{"formula": "(0001) surface of β-Si3N4 bearing 6.0 NH2 and 6.0 NH per square nanometer", "case": "band of the antisymmetric C-H stretch of CH3 bonded to N (the lower in wavenumber of 2 such; 3 modes per cell) at the reacting site after the step N-H* + Hf(NMe2)4 → N-Hf(NMe2)3* + HNMe2, in-plane cell area of 1.5 nm²", "xc": "PBEsol", "remark": "the product may have lower forms", "bond length averaged over the stretching bonds [Å]": 1.115}
{"formula": "polar orthorhombic (Pca21) ZrO2 with Mg on 6.25% of the cation sites and compensating vacancies on 3.12% of the O sites", "case": "(001)-oriented film, ε = 0% (biaxial), one Zr30Mg2O62 special quasirandom structure, monodomain, x1 along the long cell axis, x3 along P referenced to fluorite", "xc": "r²SCAN+rVV10", "remark": "not checked against measurements; the polar phase is strongly distorted", "effective piezoelectric coefficient d33,f of a clamped film along the film normal [pm/V]": -0.67}
{"formula": "Hf(C5H5)2Cl2 as a crystalline solid", "case": "hypothetical P-1 molecular crystal with 4 formula units in the primitive cell, packing taken from the Zr analog", "xc": "r²SCAN+rVV10//rev-vdW-DF2", "remark": "the same calculation in rev-vdW-DF2 missed its lab check on differences between like compounds; melting and decomposition are ignored", "decadic logarithm of the saturation pressure p_sat in Pa at 25 °C": -3.5, "decadic logarithm of the saturation pressure p_sat in Pa at 100 °C": 0.3, "decadic logarithm of the saturation pressure p_sat in Pa at 150 °C": 2.1, "decadic logarithm of the saturation pressure p_sat in Pa at 200 °C": 3.5, "sublimation temperature at 1 Torr vapor pressure [K]": 425}
{"formula": "gallium zinc oxide (amorphous, 1 Ga per 1 Zn)", "case": "Ga atom (neighbours O at 1.83, 1.83, 1.85 and 1.85 Å; nearest metal Ga at 3.04 Å; 4.7 Å from the defect) at an O vacancy holding one H (charge 0; as H on metal; the missing O was bonded to 2 Ga and 1 Zn; nearest metals Ga at 1.6 Å, Ga at 2.0 Å, Zn at 2.2 Å, Ga at 3.3 Å and Ga at 3.5 Å)", "xc": "LAK on r²SCAN geometries", "remark": "a learned potential made the glass; it may ionize in a larger cell; this form is never the stable one in HSE06", "s-projected atomic spin population (PAW sphere) [electrons]": 0.004, "p-electron spin moment of the atom within its PAW sphere [electrons]": 0.002, "d spin density integrated over the atom's PAW sphere [electrons]": 0.001}
{"formula": "gas-phase DEA pathway from ZrCl3(OAc) to the fragment anion OAc⁻ and its neutral counterpart ZrCl3", "xc": "ωB97M-V//ωB97X-D3(BJ)", "remark": "not checked against measurements", "0 K thermochemical threshold energy [eV]": 2.13}
{"formula": "bare C54-TiSi2(001)", "case": "surface Ti atom (bonded to 8 Si, and to Cl of the adsorbate; 0.1 Å above the adsorbate-free surface's top heavy atom; one of 2 alike) beside intact adsorbed TaCl5, coverage 0.64 per nm²", "xc": "RPBE ΔSCF on r²SCAN+rVV10 geometries", "remark": "its lab check passed, but had no case like this; the thin slab distorts; the surface is metastable, as it has a lower form; its calibration, in a metal, may not carry over; at best metastable, as a reacted form is lower", "Ti 2p3/2 core-level binding energy relative to EF (calibrated against one experimental peak) [eV]": 454.05}
{"formula": "amorphous InGaZnO4 of low density (4.75 g/cm³)", "case": "In atom (neighbours O at 2.05, 2.07, 2.10, 2.17 and 2.35 Å; nearest metal Zn at 2.91 Å; 4.66 Å from the defect) at interstitial H (charge 0; as H on metal; nearest metals Zn at 1.7 Å, Ga at 2.0 Å, Zn at 3.3 Å, Zn at 3.7 Å and In at 3.7 Å)", "xc": "HSE06 on r²SCAN geometries", "remark": "a learned potential made the glass; the structure isn't a minimum in HSE06; this form is never the stable one in HSE06", "s-projected atomic spin population (PAW sphere) [electrons]": -0.002, "p-electron spin moment of the atom within its PAW sphere [electrons]": -0.002, "d spin density integrated over the atom's PAW sphere [electrons]": 0.003}
{"formula": "amorphous SiO2 surface bearing 4.1 OH groups per nm²", "case": "bis(ethylcyclopentadienyl)ruthenium adsorbed on a full inhibitor layer of 1,3-diisopropylimidazol-2-ylidene (bound by IiPr + H* → C9H17N2*; 0.7 per nm²), A = 1.45 nm² per cell", "xc": "r²SCAN+rVV10", "remark": "one patch of a glass that a learned potential made; the slab has a lower form", "nearest-neighbour distance from the molecule's Ru to surface H [Å]": 2.60, "height of the precursor Ru atom above the topmost heavy atom of the undisturbed layer [Å]": 0.6, "q_Bader of the adsorbed molecule [e]": 0.05}
{"formula": "amorphous In-Ga-Zn oxide (In:Ga:Zn = 3:1:2)", "case": "O atom (bonded to 3 In and 1 Ga; 3.64 Å from the defect) at an O vacancy (charge 0; the missing O was bonded to 2 In and 1 Ga; nearest metals In at 1.5 Å, In at 1.6 Å, Ga at 2.9 Å, Ga at 3.1 Å and In at 3.4 Å)", "xc": "LAK on r²SCAN geometries", "remark": "such values missed their lab check; a learned potential made the glass; it may ionize in a larger cell; includes a lasting rearrangement of the glass", "NQCC C_Q for ¹⁷O [MHz]": 2.31}
{"formula": "elementary step MoF4* → MoF3* + F* on β-Mo2N(001) (Mo/N termination)", "xc": "RPBE//rev-vdW-DF2", "remark": "this method puts whole depositions too far uphill", "ΔE_rxn (species adsorbed separately) [eV]": 0.11}
{"formula": "gas-phase dissociative electron attachment e⁻ + Si(NMe2)2(OEt) → Si(NMe2)2 + OEt⁻", "xc": "B2GP-PLYP-D3(BJ)//ωB97X-D3(BJ)", "remark": "not checked against measurements", "0 K thermochemical threshold energy [eV]": 1.33}
{"formula": "electron-induced heterolytic cleavage BCl2(NH2) → BCl(NH2)⁺ + Cl⁻ in the gas phase", "xc": "CCSD(T)//ωB97X-D3(BJ)", "remark": "not checked against measurements", "0 K thermochemical threshold energy [eV]": 8.48}
{"formula": "electron-induced heterolytic cleavage SiFBr3 → SiFBr2⁺ + Br⁻ in the gas phase", "xc": "CCSD(T)//ωB97X-D3(BJ)", "remark": "not checked against measurements", "0 K thermochemical threshold energy [eV]": 8.55}
{"formula": "Ru(PF3)5* → Ru(PF3)4* + PF3* on Ru(0001) precovered with 7.5 O atoms/nm²", "case": "in-plane cell area 1.59 nm²", "xc": "r²SCAN+rVV10//rev-vdW-DF2", "remark": "the same calculation in rev-vdW-DF2 missed its lab check on clean surfaces' barriers; the clean surface's cell may differ in width; the clean surface's value is doubtful", "transition-state destabilisation relative to the clean surface, both energies referenced to the gas (positive = less stable) [eV]": 0.57}
{"formula": "the gas-phase reaction InH2(SiMe3) → InH + SiHMe3", "xc": "CCSD(T)//PBE0-D3(BJ)", "remark": "not checked against measurements", "enthalpy of reaction at 298 K [kJ mol⁻¹]": 0.5}
{"formula": "GaN (gallium nitride)", "case": "zirconium-for-gallium substitution", "xc": "r2SCAN", "nearest-neighbour Zr–N distance, charge state +1 [Å]": 2.05, "Zr off-site displacement, q = +1 [Å]": 0.04}